Calculated properties

Within r2SCAN with independent particles and HSE06's gap, at 589 nm, Bi7O5F11 (C2) is found to have a birefringence at 589 nm (if below the direct band gap) of 0.093 and a n at 589 nm (for ħω < direct Eg) of 2.03.